Simulation summary

HSE06-D3(BJ)//r2SCAN+rVV10 gives the reaction [C5H9O2]* + HfCl4 → Cl* + [C5H9O2]HfCl3 at a full inhibitor layer of pivalic acid (bound by tBuCOOH + OH* → C5H9O2* + H2O; 2.8 per nm²) on a-SiO₂ (4.1 OH/nm²) (A = 1.45 nm² per cell) (remark: not checked against measurements; one patch of a glass that a learned potential made; the slab has a lower form) a ΔEr for forming the adsorbed products from the non-interacting reactants of -0.78 eV and a reaction energy between isolated reactants and isolated products of 0.27 eV.